Calculated properties

| Crystal | Case | Method | Remark | Result |
|---|---|---|---|---|
| dried amorphous SiO2, with strained, exposed Si and 1.4 free OH per nm² | reaction O-H* + SiMe3(NMe2) → O-SiMe3* + HNMe2 (first ligand exchange), 1.45 nm² cell | rev-vdW-DF2//r2SCAN+rVV10 | r2SCAN+rVV10 missed its lab check on barriers; one patch of a glass that a learned potential made | apparent barrier referenced to separated reactants -0.43 eV; E_b,rev referenced to the adsorbed products 0.95 eV |
| clean (0001) facet of Ru | reaction HfCp(NMe2)3 → C11H22HfN3* + H* (by C-H scission; HfCp(NMe2)3 = (cyclopentadienyl)tris(dimethylamido)hafnium) at a full inhibitor layer of aniline (bound by aniline → C6H6N* + ½ H2; 1.9 per nm²), 1.57 nm² cell | rev-vdW-DF2//r2SCAN+rVV10 | not checked against measurements | transition-state energy referenced to the reactants at infinite separation -0.23 eV; E_a from the adsorbed state 0.71 eV; ΔE_TS = E_TS(with inhibitor) − E_TS(without inhibitor), best site on each surface 2.10 eV; reaction energy from the separated reactants to the adsorbed products -1.05 eV |
| amorphous HfO2 with 6.7 OH per nm² | reaction O-H* + Ru(EtCp)2 → O-Ru(EtCp)* + EtCpH (Ru(EtCp)2 = bis(ethylcyclopentadienyl)ruthenium) at a full inhibitor layer of acetylacetone (enol) (bound by Hacac + OH* → C5H7O2* + H2O; 3.3 per nm²), 1.19 nm² cell | r2SCAN+rVV10 | not checked against measurements; a higher saddle may lie on the way; a surface atom is drawn up, over an unknown barrier; an unconfirmed saddle; one patch of a glass that a learned potential made | transition-state energy referenced to the reactants at infinite separation 3.69 eV; ΔE_TS = E_TS(with inhibitor) − E_TS(without inhibitor), best site on each surface 3.01 eV |
| amorphous Si₃N₄ surface with 4.3 NH₂ nm⁻² and 4.3 NH nm⁻² | reaction RuO4 → RuO4* (in which the surface's Si-N bond parts) at a full inhibitor layer of 2,2,6,6-tetramethyl-3,5-heptanedione (enol) (bound by Hthd + NH2* → C11H19O2* + NH3; 1.7 per nm²), 1.16 nm² cell | HSE06-D3(BJ)//r2SCAN+rVV10 | not checked against measurements; a structure isn't fully relaxed; from a constrained structure, not a true saddle; its edge-sharing tetrahedra may be unusually reactive; its electronic state is in doubt; one patch of a glass that a learned potential made; other bonds change too; the slab has a lower form | transition-state energy referenced to the reactants at infinite separation 2.10 eV; E_a from the adsorbed state 2.48 eV; ΔE_TS = E_TS(with inhibitor) − E_TS(without inhibitor), best site on each surface 1.55 eV |